With HSE06 on r²SCAN geometries, we obtain for a Zn atom (bonded to 4 O; 3.57 Å from the defect) at an O vacancy holding one H (charge -1; as H on metal; the missing O was bonded to 1 In and 2 Ga; nearest metals Ga at 1.5 Å, In at 1.6 Å, Ga at 2.3 Å, Ga at 3.3 Å and Zn at 3.6 Å) in amorphous oxide with a metal composition of In:Ga:Zn = 1:4:1 (remark: such values missed their lab check; a learned potential made the glass; metals trap two of the electrons, and in HSE06 such forms are almost never as stable as charge +1) a quadrupole coupling C_Q of ⁶⁷Zn of 31.4 MHz. Calculations on a Zn atom (bonded to 4 O at 1.88 to 2.12 Å) in amorphous In-Zn-O with In:Zn = 1:3 (defect-free, quenched sample 3) with r²SCAN with semicore states (remark: such values missed their lab check; a learned potential made the glass) yield a quadrupole coupling C_Q of ⁶⁷Zn of 36.5 MHz. With HSE06 on r²SCAN geometries, we obtain for a Zn atom (bonded to 5 O; 3.49 Å from the defect) at an O vacancy holding one H (charge +1; as H on metal; the missing O was bonded to 1 In, 1 Ga and 2 Zn; nearest metals Zn at 1.9 Å, In at 2.0 Å, Ga at 2.9 Å, Zn at 3.5 Å and Zn at 3.6 Å) in amorphous oxide with a metal composition of In:Ga:Zn = 5:1:6 (remark: such values missed their lab check; a learned potential made the glass; includes a lasting rearrangement of the glass) a quadrupole coupling C_Q of ⁶⁷Zn of 14.1 MHz. Calculations on a Zn atom (bonded to 4 O; 3.97 Å from the defect) at interstitial H (charge +1; as a hydroxyl; nearest metals Zn at 2.5 Å, Zn at 2.5 Å, Zn at 2.6 Å, Zn at 2.7 Å and Ga at 3.2 Å) in amorphous oxide with a metal composition of In:Ga:Zn = 1:1:4 with HSE06 on r²SCAN geometries (remark: such values missed their lab check; a learned potential made the glass) yield a quadrupole coupling C_Q of ⁶⁷Zn of -20.2 MHz. With LAK on r²SCAN geometries, we obtain for a Zn atom (bonded to 4 O; to 3 O without the defect; 2.42 Å from the defect) at interstitial H (charge -1; as a hydroxyl; nearest metals Zn at 2.4 Å, Ga at 2.9 Å, In at 2.9 Å, In at 2.9 Å and In at 3.0 Å) in amorphous oxide with a metal composition of In:Ga:Zn = 2:1:1 (remark: such values missed their lab check; a learned potential made the glass; it may ionize in a larger cell; metals trap two of the electrons, and in HSE06 such forms are almost never as stable as charge +1) a quadrupole coupling C_Q of ⁶⁷Zn of 50.4 MHz. Calculations on a Zn atom (neighbours O at 1.92, 1.93 and 2.12 Å; H at 1.63 Å; nearest metal Ga at 3.03 Å; 1.63 Å from the defect) at interstitial H (charge -1; as H on metal; nearest metals Zn at 1.6 Å, In at 1.8 Å, In at 3.4 Å, In at 3.4 Å and Zn at 3.4 Å) in InGaZnO₄ (amorphous, quench rate = 3 K/ps) with r²SCAN (remark: such values missed their lab check; a learned potential made the glass; usually not the lowest form at this charge; includes a lasting rearrangement of the glass) yield a quadrupole coupling C_Q of ⁶⁷Zn of 23.7 MHz and a field-gradient asymmetry η of 0.85. Calculations on a Zn atom (bonded to 4 O; 3.75 Å from the defect) at an O vacancy (charge 0; the missing O was bonded to 1 Ga and 2 Zn; nearest metals Ga at 1.5 Å, Zn at 1.6 Å, Zn at 1.7 Å, Zn at 3.2 Å and Ga at 3.3 Å) in amorphous oxide with a metal composition of In:Ga:Zn = 1:1:2 with LAK on r²SCAN geometries (remark: such values missed their lab check; a learned potential made the glass) yield a quadrupole coupling C_Q of ⁶⁷Zn of 26.6 MHz. With r²SCAN, we obtain for a Zn atom (bonded to 5 O; 3.79 Å from the defect) at an O vacancy holding one H (charge -1; as H on metal; the missing O was bonded to 3 In and 1 Ga; nearest metals Ga at 2.3 Å, In at 2.3 Å, In at 2.4 Å, In at 2.5 Å and Zn at 3.1 Å) in amorphous In-Ga-Zn oxide (In:Ga:Zn = 1:2:1) (remark: such values missed their lab check; a learned potential made the glass; it may ionize in a larger cell; metals trap two of the electrons, and in HSE06 such forms are almost never as stable as charge +1; includes a lasting rearrangement of the glass) a quadrupole coupling C_Q of ⁶⁷Zn of 21.7 MHz and a field-gradient asymmetry η of 0.86. Calculations on a Zn atom (bonded to 4 O; 3.84 Å from the defect) at an O vacancy (charge +2; the missing O was bonded to 3 In and 2 Zn; nearest metals Zn at 2.2 Å, In at 2.4 Å, In at 2.4 Å, Zn at 2.4 Å and In at 2.6 Å) in amorphous In-Zn-O with In:Zn = 1:2 with HSE06 on r²SCAN geometries (remark: such values missed their lab check; a learned potential made the glass) yield a quadrupole coupling C_Q of ⁶⁷Zn of 31.6 MHz. Calculations on a Zn atom (bonded to 4 O; 3.31 Å from the defect) at an O vacancy holding one H (charge +1; as H on metal; the missing O was bonded to 2 Ga and 2 Zn; nearest metals Ga at 1.9 Å, Zn at 2.1 Å, Zn at 2.5 Å, Ga at 3.0 Å and Zn at 3.1 Å) in amorphous oxide with a metal composition of In:Ga:Zn = 1:3:6 with LAK on r²SCAN geometries (remark: such values missed their lab check; a learned potential made the glass) yield a quadrupole coupling C_Q of ⁶⁷Zn of 25.6 MHz. Calculations on a Zn atom (bonded to 4 O at 1.95 to 2.04 Å) in amorphous In-Zn-O with In:Zn = 1:1 (defect-free, quenched sample 3) with r²SCAN with semicore states (remark: such values missed their lab check; a learned potential made the glass) yield a quadrupole coupling C_Q of ⁶⁷Zn of 16.8 MHz. With HSE06 on r²SCAN geometries, we obtain for a Zn atom (bonded to 5 O at 1.95 to 2.22 Å) in amorphous In-Ga-Zn oxide (In:Ga:Zn = 3:1:2) (defect-free, quenched sample 6) (remark: such values missed their lab check; a learned potential made the glass) a quadrupole coupling C_Q of ⁶⁷Zn of -16.8 MHz. With HSE06 on r²SCAN geometries, we obtain for a Zn atom (bonded to 4 O at 1.89 to 2.00 Å) in amorphous In-Ga-Zn oxide (In:Ga:Zn = 4:2:3) (defect-free, quenched sample 4) (remark: such values missed their lab check; a learned potential made the glass) a quadrupole coupling C_Q of ⁶⁷Zn of 36.7 MHz. With LAK on r²SCAN geometries, we obtain for a Zn atom (bonded to 3 O; to 4 O without the defect; 3.56 Å from the defect) at an O vacancy holding one H (charge +1; as H on metal; the missing O was bonded to 4 Zn; nearest metals Zn at 1.7 Å, Zn at 2.1 Å, Zn at 2.8 Å, Zn at 3.2 Å and Zn at 3.6 Å) in amorphous Ga-Zn-O with Ga:Zn = 1:5 (remark: such values missed their lab check; a learned potential made the glass; includes a lasting rearrangement of the glass) a quadrupole coupling C_Q of ⁶⁷Zn of 48.5 MHz. With r²SCAN, we obtain for a Zn atom (neighbours O at 1.92 and 1.92 Å; H at 1.55 Å; nearest metal Zn at 2.90 Å; 1.55 Å from the defect) at an O vacancy holding two H (charge 0; as two H on metals; the missing O was bonded to 1 In and 2 Zn; nearest metals Zn at 2.2 Å, In at 2.2 Å, Zn at 2.4 Å, In at 2.9 Å and Zn at 3.2 Å) in amorphous oxide with a metal composition of In:Ga:Zn = 2:1:3 (remark: such values missed their lab check; a learned potential made the glass) a quadrupole coupling C_Q of ⁶⁷Zn of 57.8 MHz and a field-gradient asymmetry η of 0.40. With LAK on r²SCAN geometries, we obtain for a Zn atom (bonded to 4 O at 1.88 to 2.01 Å) in amorphous Ga-Zn-O with Ga:Zn = 1:2 (defect-free, quenched sample 1) (remark: such values missed their lab check; a learned potential made the glass) a quadrupole coupling C_Q of ⁶⁷Zn of -21.5 MHz. With r²SCAN, we obtain for a Zn atom (bonded to 4 O; 3.85 Å from the defect) at interstitial H (charge -1; as a hydroxyl; nearest metals In at 2.5 Å, In at 2.6 Å, In at 2.6 Å, In at 2.7 Å and Zn at 3.4 Å) in amorphous oxide with a metal composition of In:Ga:Zn = 5:1:3 (remark: such values missed their lab check; a learned potential made the glass; it may ionize in a larger cell; metals trap two of the electrons, and in HSE06 such forms are almost never as stable as charge +1; includes a lasting rearrangement of the glass) a quadrupole coupling C_Q of ⁶⁷Zn of -21.6 MHz and a field-gradient asymmetry η of 0.42. Calculations on a Zn atom (bonded to 4 O at 1.94 to 2.06 Å) in amorphous In-Ga-Zn oxide (In:Ga:Zn = 2:1:2) (defect-free, quenched sample 3) with r²SCAN (remark: such values missed their lab check; a learned potential made the glass) yield a quadrupole coupling C_Q of ⁶⁷Zn of 20.8 MHz and a field-gradient asymmetry η of 0.36. Calculations on a Zn atom (bonded to 4 O; to 5 O without the defect; 2.89 Å from the defect) at an O vacancy (charge 0; the missing O was bonded to 2 In and 1 Zn; nearest metals In at 1.6 Å, In at 2.3 Å, Ga at 2.8 Å, Zn at 2.9 Å and Ga at 3.4 Å) in amorphous oxide with a metal composition of In:Ga:Zn = 3:2:1 with r²SCAN (remark: such values missed their lab check; a learned potential made the glass) yield a quadrupole coupling C_Q of ⁶⁷Zn of 42.7 MHz and a field-gradient asymmetry η of 0.53. Calculations on a Zn atom (bonded to 4 O; 2.82 Å from the defect) at interstitial H (charge +1; as a hydroxyl; nearest metals Zn at 2.5 Å, In at 2.7 Å, Zn at 2.7 Å, In at 2.8 Å and Zn at 2.8 Å) in amorphous oxide with a metal composition of In:Ga:Zn = 3:1:1 with HSE06 on r²SCAN geometries (remark: such values missed their lab check; a learned potential made the glass; the sign means little, as η is near 1) yield a quadrupole coupling C_Q of ⁶⁷Zn of -28.1 MHz. With LAK on r²SCAN geometries, we obtain for a Zn atom (bonded to 4 O; 3.37 Å from the defect) at an O vacancy (charge 0; the missing O was bonded to 3 In; nearest metals In at 1.4 Å, In at 2.1 Å, In at 2.4 Å, In at 3.3 Å and In at 3.3 Å) in amorphous In-Zn-O with In:Zn = 2:1 (remark: such values missed their lab check; a learned potential made the glass) a quadrupole coupling C_Q of ⁶⁷Zn of 9.9 MHz. Calculations on a Zn atom (bonded to 4 O at 1.88 to 2.12 Å) in amorphous oxide with a metal composition of In:Ga:Zn = 2:2:1 (defect-free, quenched sample 2) with r²SCAN with semicore states (remark: such values missed their lab check; a learned potential made the glass; the sign means little, as η is near 1) yield a quadrupole coupling C_Q of ⁶⁷Zn of -23.9 MHz.